formula; space group; case; method; remark; result
(001)-oriented rock-salt HfN surface; Fm-3m; d_slab = 6.8 Å; PBE; -; mean density of states in a window of roughly ±0.2 eV centred on E_F 0.311 states/eV per atom
BaPbH6; R-3m; -; WC; doubtful; mean density of states in a window of roughly ±0.2 eV centred on E_F 0.032 states/eV per atom
(010)-oriented CoNiGe2 surface; Pmn21; d_slab = 15.8 Å; PBEsol; -; mean density of states in a window of roughly ±0.2 eV centred on E_F 0.658 states/eV per atom
silver subfluoride (Ag2F); -; (11-20) surface plane, d_slab = 4.6 Å; r2SCAN+SOC; -; mean density of states in a window of roughly ±0.2 eV centred on E_F 0.238 states/eV per atom
(10-10)-oriented PtCuSn2 surface; P-3m1; d_slab = 7.0 Å; RPBE; doubtful: the k-mesh, or the interpolation on it, may be too coarse; mean density of states in a window of roughly ±0.2 eV centred on E_F 0.464 states/eV per atom
(11-20)-oriented HfMoCN surface; P3m1; d_slab = 6.0 Å; r2SCAN; -; mean density of states in a window of roughly ±0.2 eV centred on E_F 0.561 states/eV per atom
(001)-oriented SeS surface; P4/mmm; d_slab = 8.2 Å; r2SCAN; -; mean density of states in a window of roughly ±0.2 eV centred on E_F 0.527 states/eV per atom
2H-LaBr2; P63/mmc; sheet, 2 layers; PBEsol; -; mean density of states in a window of roughly ±0.2 eV centred on E_F 1.460 states/eV per atom
(11-20)-oriented hexagonal MgB2 surface; -; d_slab = 7.7 Å; PBE; -; mean density of states in a window of roughly ±0.2 eV centred on E_F 0.337 states/eV per atom
(110)-oriented ordered Ta0.5Nb0.5C surface; P4/mmm; d_slab = 8.9 Å; vdW-DF-cx; -; mean density of states in a window of roughly ±0.2 eV centred on E_F 0.383 states/eV per atom
Ta3WN4; Imm2; -; PBEsol; -; mean density of states in a window of roughly ±0.2 eV centred on E_F 0.287 states/eV per atom
MgPdO2; R-3m; -; LDA; -; "mean density of states in a window of roughly ±0.2 eV centred on E_F 1.287 states/eV per atom; Fermi-surface average of v_F 1.601 10⁵ m/s"
(110)-oriented TiIn surface; P4/mmm; d_slab = 10.5 Å; PBE+rVV10L; -; mean density of states in a window of roughly ±0.2 eV centred on E_F 0.995 states/eV per atom
Mg2AgCuAs2; P-4m2; -; PBE; -; mean density of states in a window of roughly ±0.2 eV centred on E_F 0.076 states/eV per atom
(110)-oriented rock-salt TaC surface; -; d_slab = 6.3 Å; PBEsol; -; mean density of states in a window of roughly ±0.2 eV centred on E_F 0.400 states/eV per atom
CrB-type CaSi; Cmcm; -; r2SCAN+D3(BJ); -; mean density of states in a window of roughly ±0.2 eV centred on E_F 0.381 states/eV per atom